Calculated properties

| Formula | Symmetry | Case | Theory | Remark | Residual resistivity [μΩ cm] | Residual resistivity per defect concentration [μΩ cm per % of sites] |
|---|---|---|---|---|---|---|
| TiN (titanium mononitride) | Fm3̄m, no. 225 | random distribution of nitrogen vacancies, 2.9 per 100 lattice sites, or 6% of the N sites, atoms at rest, averaged over directions | PBEsol + Kubo-Greenwood | not checked against measurements | 42.5 | 15 |
| Al3Ti | I4/mmm | randomly placed Al atoms on Ti sites, D022 structure, 3.1 per 100 lattice sites, or 12% of the Ti sites, atoms at rest, averaged over directions | r2SCAN + Kubo-Greenwood on PBEsol geometries | not checked against measurements | 78.6 | 25 |
| NiSi₂ (nickel disilicide) | Fm3̄m, no. 225 | randomly distributed substitutional P on Si sites, 5.8 per 100 lattice sites, or 9% of the Si sites, atoms at rest, averaged over directions | r2SCAN + Kubo-Greenwood on PBEsol geometries | not checked against measurements | 30.2 | 5.2 |
| TaC (tantalum monocarbide) | Fm3̄m, no. 225 | randomly distributed substitutional Ti on Ta sites, 2.9 per 100 lattice sites, or 6% of the Ta sites, atoms at rest, averaged over directions | LDA + Kubo-Greenwood on PBEsol geometries | not checked against measurements; the extrapolation to zero broadening is over 20% unsure | 0.88 | 0.31 |
| ZrN | Fm-3m | randomly placed C atoms on N sites, 12.0 per 100 lattice sites, or 24% of the N sites, atoms at rest, averaged over directions | r2SCAN + Kubo-Greenwood on PBEsol geometries | not checked against measurements | 7.4 | 0.62 |